Computed values

BaCuAsF (P4/nmm)
functional: DFT-r2SCAN
formation energy per atom: -1.95 eV per atom

MnRhIr₄ (C2/m)
functional: DFT-r2SCAN
formation energy per atom: -0.15 eV per atom

Fe2Ir (Cmcm)
functional: DFT-r2SCAN
formation energy per atom: -0.16 eV per atom

Y₄HfP₅ (I4/mmm)
functional: DFT-r2SCAN
formation energy per atom: -1.75 eV per atom

MgGe₄V₈O₁₆F₈ (P1)
functional: r2SCAN+U
formation energy per atom: -2.50 eV per atom

Li4Rh2TlIn (P-4m2)
functional: DFT-r2SCAN
formation energy per atom: -0.33 eV per atom

RbLiTcBr6 (P-31c)
functional: r2SCAN+rVV10
formation energy per atom: -1.15 eV per atom

AuHfF₆ (I4/mmm)
functional: DFT-r2SCAN
formation energy per atom: -2.78 eV per atom

Cs3K2InCl6 (C2/m)
functional: r2SCAN+rVV10
formation energy per atom: -2.06 eV per atom

Ga(HF₂)F₂ (C2/c)
functional: r2SCAN+rVV10
formation energy per atom: -2.46 eV per atom

Y₂AuS (Cmcm)
functional: DFT-r2SCAN
formation energy per atom: -1.60 eV per atom

Ca₃Cu₂O₄F₂ (I4/mmm)
functional: r2SCAN+U
formation energy per atom: -2.59 eV per atom

FeTiRuO₆ (P-31c)
functional: r2SCAN+U
formation energy per atom: -1.98 eV per atom

AgTeSe (P1)
functional: r2SCAN+rVV10
formation energy per atom: 0.04 eV per atom

Y2MgRh5Si2 (P4/mbm)
functional: DFT-r2SCAN
formation energy per atom: -0.98 eV per atom

Sr₂ScCrO₆ (C2/m)
functional: r2SCAN+U
formation energy per atom: -2.98 eV per atom

WMo (Cmmm)
functional: DFT-r2SCAN
formation energy per atom: 0.00 eV per atom

Tl₂AgVBr₆ (P-1)
functional: r2SCAN+U+rVV10
formation energy per atom: -0.88 eV per atom

Li₈CuN₃ (C2/m)
functional: DFT-r2SCAN
formation energy per atom: -0.44 eV per atom

C₁₃H₁₂N₄O₃S (P2₁/m)
functional: r2SCAN+rVV10
formation energy per atom: -0.20 eV per atom

Y₃Bi₂As (P-3m1)
functional: r2SCAN+rVV10
formation energy per atom: -1.34 eV per atom

C11H11BrN2O2 (P21)
functional: r2SCAN+rVV10
formation energy per atom: -0.18 eV per atom

Pd₁₅Sn₄Bi (P4/mmm)
functional: DFT-r2SCAN
formation energy per atom: -0.45 eV per atom

PtCu5Ga2 (Pbam)
functional: DFT-r2SCAN
formation energy per atom: -0.21 eV per atom